bare tungsten(110), MoCl5 adsorbed on a full inhibitor layer of pyridine (bound by pyridine → C5H4N* + ½ H2; 4.7 per nm²), lateral cell area: 1.48 nm²; transition-state theory on optB88-vdW//r²SCAN+rVV10 (remark: not checked against measurements; each molecule is taken to wait as the bound ion; the adsorbed precursor is ionized, so this holds only at about one per cell; with estimated vibrations); Arrhenius activation energy of molecular desorption (400 °C) 1.91 eV; log10 of the rate constant of molecular desorption in s⁻¹ (250 °C) -1.6; log10 of the rate constant of molecular desorption in s⁻¹ (400 °C) 2.6; log10 of the rate constant of molecular desorption in s⁻¹ (550 °C) 5.2
amorphous SiO$_2$ surface with an OH density of 4.1 nm⁻², MoO2Cl2 adsorbed on a full inhibitor layer of butylphosphonic acid (bound by BuPO3H2 + OH* → PC4H10O3* + H2O; 3.4 per nm²), less one molecule per cell,, lateral cell area: 1.45 nm²; transition-state theory on ωB97M-V//r²SCAN+rVV10 (remark: not checked against measurements; one patch of a glass that a learned potential made; the slab has a lower form; with estimated vibrations); Arrhenius activation energy of molecular desorption (400 °C) 1.12 eV; log10 of the rate constant of molecular desorption in s⁻¹ (250 °C) 6.5; log10 of the rate constant of molecular desorption in s⁻¹ (400 °C) 8.9; log10 of the rate constant of molecular desorption in s⁻¹ (550 °C) 10.4
bare ruthenium(0001), RuO4 adsorbed on a full inhibitor layer of (dimethylamino)trimethylsilane (bound by SiMe3(NMe2) → SiC5H14N* + ½ H2; 1.9 per nm²), less one molecule per cell,, lateral cell area: 1.57 nm²; transition-state theory on optB88-vdW//r²SCAN+rVV10 (remark: not checked against measurements; with estimated vibrations); Arrhenius activation energy of molecular desorption (250 °C) 3.94 eV; log10 of the rate constant of molecular desorption in s⁻¹ (150 °C) -29.2; log10 of the rate constant of molecular desorption in s⁻¹ (250 °C) -20.2; log10 of the rate constant of molecular desorption in s⁻¹ (350 °C) -14.1
amorphous Si$_3$N$_4$, surface groups: 4.3 NH$_2$/nm² + 4.3 NH/nm², RuO4 adsorbed on a full inhibitor layer of 2,2,6,6-tetramethyl-3,5-heptanedione (enol) (bound by Hthd + NH2* → C11H19O2* + NH3; 1.7 per nm²), less one molecule per cell,, lateral cell area: 1.16 nm²; transition-state theory on rev-vdW-DF2//r²SCAN+rVV10 (remark: not checked against measurements; one patch of a glass that a learned potential made; the reference layer relaxed to a lower form; the slab has a lower form; with estimated vibrations); Arrhenius activation energy of molecular desorption (250 °C) 0.55 eV; log10 of the rate constant of molecular desorption in s⁻¹ (150 °C) 8.8; log10 of the rate constant of molecular desorption in s⁻¹ (250 °C) 10.1; log10 of the rate constant of molecular desorption in s⁻¹ (350 °C) 10.9